First-principles data

r²SCAN+rVV10 + harmonic transition-state theory gives an O vacancy near the interface of amorphous Al₂O₃ on single-layer MoS₂ (2.1 Å into the amorphous Al2O3 from interface 1, total charge +1, reaction: H in the O vacancy → the vacancy + H on a nearby anion) (remark: one path at one site in one model; an end point may not be fully relaxed; may include a change elsewhere in the stack; only H's modes are counted; no tunnelling; not checked against measurements) a kinetic isotope effect on the reverse rate constant, kH/kD, at 125 °C of 3.8 and a kinetic isotope effect on the reverse rate constant, kH/kD, at 400 °C of 2.3.